DFT results

Q: What does DFT-PBEsol give for a (010)-oriented surface of MgInBr<sub>3</sub> (magnesium indium bromide) in Pnma (t<sub>film</sub> = 7.8 Å)?
A: The EA is 3.2 eV.

Q: What does DFT-HSE06 give for MoRh2 in Pnma?
A: The DOS near E<sub>F</sub> (about ±0.4 eV) is 0.479 states/eV per atom.

Task: estimate the MS1 result for the point defect Mg<sub>Ga</sub> (site 1 of 2) in gallium selenide in P-6m2 (1 of 16 replaced) (remark: doubtful).
Answer: net spin magnetization integrated over the cell 0.379 μ_B and highest spin magnetic moment among all atomic sites 0.063 μ_B

Q: What does DFT (LDA) give for the point defect v<sub>Fe</sub><sup>×</sup> in NbFeB<sub>4</sub> (niobium iron boride) in P6/mmm (vs. pure elements, 24 atoms/cell) (remark: doubtful: it includes the strain energy of another functional's geometry)?
A: The E<sub>f</sub> is 0.5 eV.

Q: What does PET-OMat-S (machine-learned potential) give for a (010)-oriented surface of Pd<sub>5</sub>Ag intermetallic in Cmmm (t<sub>film</sub> = 5.9 Å)?
A: The surface energy per unit area is 1.5 J/m².

Task: estimate the DFT-HSE06 result for CsLiBr2 in Immm.
Answer: theoretical VBM–CBM gap 5.4 eV

Task: estimate the optB88-vdW result for the (010) surface of SrCa2Te3 in Immm (6.4 Å film).
Answer: EA 2.9 eV

Q: What does SOGGA give for SnGe (tin germanide) in R3m?
A: The DOS near E<sub>F</sub> (about ±0.4 eV) is 0.105 states/eV per atom.

Q: What does DFT-HSE06 give for a neutral Ti-on-La antisite in NaLaTi2O6 in R3 (40-atom cell)?
A: The theoretical max. energy gap near E<sub>F</sub> is 2.069 eV, the theoretical electronic gap between occupied and empty levels is 1.908 eV, the net spin magnetization integrated over the cell is 1 μ_B and the highest spin magnetic moment among all atomic sites is 0.648 μ_B.

Q: What does DFT (LDA) give for ScRuIn in P-62m (remark: doubtful: it includes the strain energy of another functional's geometry)?
A: The ΔH<sub>f</sub> is -0.3 eV/atom.

Q: What does DFT-HSE06 give for Al<sub>3</sub>As<sub>4</sub>In<sub>2</sub>P in P1?
A: The theoretical max. energy gap near E<sub>F</sub> is 1.808 eV and the theoretical electronic gap between occupied and empty levels is 1.808 eV.

Task: estimate the r2SCAN+SOC result for the point defect Cu<sub>i</sub><sup>×</sup> in AsCu<sub>2</sub>PSi<sub>2</sub>Zr<sub>2</sub> in P4mm (periodic cell with 32 atoms).
Answer: DOS near E<sub>F</sub> (about ±0.4 eV) 0.219 states/eV per atom

Task: estimate the r2SCAN+rVV10 result for a neutral Au-on-Ni antisite (next to 1 Au, 7 In and 3 Ni) in PdNiAuIn2 in P3m1 (30-atom cell).
Answer: DOS near E<sub>F</sub> (about ±0.4 eV) 0.412 states/eV per atom

Q: What does TASK give for a (100)-oriented surface of MgNb<sub>2</sub>S<sub>4</sub> (magnesium niobium sulfide) in Pnnm (t<sub>film</sub> = 14.3 Å)?
A: The ionization potential (IP) is 4.2 eV.

Task: estimate the LAK result for V<sub>3</sub>Rh<sub>5</sub> intermetallic in Amm2.
Answer: DOS near E<sub>F</sub> (about ±0.4 eV) 0.944 states/eV per atom

Task: estimate the DFT-r2SCAN result for Hg<sub>5</sub>SeTe<sub>4</sub>(100) in I-4 (t<sub>film</sub> = 15.3 Å).
Answer: surface energy per unit area 0.2 J/m²